Pt₂PdMn (space group P4/mmm) by r2SCAN -> average Bader volume of Mn 9.9 Å³, average Bader volume of Pd 14.8 Å³, average Bader volume of Pt 17.4 Å³
Fe₂ZnCl₈ (space group C2/m) by r2SCAN+U+rVV10 -> average Bader volume of Zn 10.3 Å³, average Bader volume of Fe 11.1 Å³, average Bader volume of Cl 30.5 Å³
V₅CuLi₄O₁₅Cl (space group P4) by r2SCAN+U -> average Bader volume of Li 3.8 Å³, average Bader volume of Cu 9.2 Å³, average Bader volume of V 7.6 Å³, average Bader volume of O 17.9 Å³, average Bader volume of Cl 25.0 Å³
Rh₅FeTi₂B₂ (space group P4/mbm) by r2SCAN -> average Bader volume of Ti 9.7 Å³, average Bader volume of Fe 10.5 Å³, average Bader volume of Rh 16.3 Å³, average Bader volume of B 7.1 Å³
Bi₄Nb₅ (space group I4/m) by r2SCAN -> average Bader volume of Nb 17.7 Å³, average Bader volume of Bi 29.4 Å³
In₅Ag₄Sr₂ (space group Immm) by r2SCAN -> average Bader volume of Sr 20.1 Å³, average Bader volume of Ag 23.5 Å³, average Bader volume of In 26.8 Å³
Al₆VTi (space group P4/mmm) by r2SCAN -> average Bader volume of Ti 12.0 Å³, average Bader volume of V 14.7 Å³, average Bader volume of Al 15.6 Å³
Ru2AlSb (space group Fm-3m) by r2SCAN -> average Bader volume of Ru 18.9 Å³, average Bader volume of Al 5.9 Å³, average Bader volume of Sb 15.9 Å³
Sn₂CuBaS₄ (space group Cmcm) by r2SCAN -> average Bader volume of Ba 26.6 Å³, average Bader volume of Cu 13.2 Å³, average Bader volume of Sn 20.0 Å³, average Bader volume of S 27.1 Å³
AgPt₃Pd₄ (space group C2/m) by r2SCAN -> average Bader volume of Pd 14.5 Å³, average Bader volume of Pt 16.7 Å³, average Bader volume of Ag 14.4 Å³
alpha-VNaO₃ (space group C2/c) by r2SCAN -> average Bader volume of Na 8.5 Å³, average Bader volume of V 7.6 Å³, average Bader volume of O 17.7 Å³
Ir₂Sr₃C (space group C2/c) by r2SCAN -> average Bader volume of Sr 20.7 Å³, average Bader volume of Ir 34.8 Å³, average Bader volume of C 15.2 Å³